Calculated properties

At the r2SCAN+rVV10 level, Mg₄Te₃S (Pmm2, #25) shows a heat of formation of -1.15 eV atom⁻¹.
At the r2SCAN meta-GGA level, Mn₄SbTe₄ (I4̄, #82) shows a heat of formation of -0.28 eV atom⁻¹.
According to optB86b-vdW, TiSiTe (P4/nmm, #129) has a heat of formation of -0.64 eV atom⁻¹.
At the r2SCAN meta-GGA level, KZr₂Ni₂Bi₃ (P3m1, #156) shows a heat of formation of -0.53 eV atom⁻¹.
According to r2SCAN meta-GGA, ZnGa2SiN4 (I-42m) has a heat of formation of -0.79 eV atom⁻¹.
According to r2SCAN meta-GGA, Nb5TcNi2B6 (Cm) has a heat of formation of -0.69 eV atom⁻¹.
At the r2SCAN meta-GGA level, Na₂GeS₃ (P2₁/c, #14) shows a heat of formation of -1.00 eV atom⁻¹.
According to r2SCAN meta-GGA, Na₃Au₂ (P4₂/mnm, #136) has a heat of formation of -0.31 eV atom⁻¹.